Calculated properties

Task: estimate the r2SCAN+rVV10 result for the reaction O-[C3H9Si]* + InMe3 → O-InMe2* + [C3H9Si]Me (InMe3 = trimethylindium) at a full inhibitor layer of (dimethylamino)trimethylsilane (bound by SiMe3(NMe2) + H* → SiC3H9* + C2H7N; 2.5 per nm²) on OH-terminated amorphous HfO2 (6.7 OH nm⁻²) (1.19 nm² of surface per supercell) (remark: not checked against measurements; from a constrained structure, not a true saddle; one patch of a glass that a learned potential made).
Answer: transition-state energy (relative to the separated reactants) 0.97 eV and activation barrier (from the adsorbed state) 1.73 eV

Task: estimate the transition-state theory on r2SCAN+rVV10 result for the reaction O-[C3H9Si]* + SiH2I2 → O-SiH2I* + [C3H9Si]I at a full inhibitor layer of (dimethylamino)trimethylsilane (bound by SiMe3(NMe2) + H* → SiC3H9* + C2H7N; 2.8 per nm²) on OH-terminated amorphous SiO2 (4.1 OH nm⁻²) (1.45 nm² slab cell, gas phase at 10 Pa) (remark: not checked against measurements; one patch of a glass that a learned potential made; the slab has a lower form; with estimated vibrations).
Answer: log10 of the net rate per site in s⁻¹, ignoring competing reactions (250 °C) -20.1, log10 of the net rate per site in s⁻¹, ignoring competing reactions (400 °C) -15.8 and log10 of the net rate per site in s⁻¹, ignoring competing reactions (550 °C) -13.1

Q: What does transition-state theory on optB88-vdW//r2SCAN+rVV10 give for the reaction C8H20NSi* + H2O → SiMe2(nBu)(NMe2) + OH* at a full inhibitor layer of butyl(dimethylamino)dimethylsilane (bound by SiMe2(nBu)(NMe2) → SiC8H20N* + ½ H2; 2.0 per nm²) on bare W(110) (1.48 nm² cell, gas at 10 Pa) (remark: r2SCAN+rVV10 missed its lab check on layers' densities and losses; a higher saddle may lie on the way)?
A: The Arrhenius activation energy of the reaction from the adsorbed state (250 °C) is 0.62 eV, the log10 of the rate constant of the reaction from the adsorbed state in s⁻¹ (250 °C) is 5.5, the log10 of the reverse rate constant in s⁻¹ (250 °C) is -3.2 and the log10 of the reaction probability per collision (250 °C) is -8.7.

Q: What does r2SCAN+rVV10 give for the reaction RuCpEt(CO)2 → Ru(C5H5)Et(CO)* + CO* (RuCpEt(CO)2 = dicarbonyl(cyclopentadienyl)(ethyl)ruthenium) on pristine (100) surface of TiN (1.16 nm² of surface per supercell) (remark: this method missed its lab check on barriers)?
A: The activation barrier (from the adsorbed state) is 1.14 eV and the transition-state energy (relative to the separated reactants) is -0.62 eV.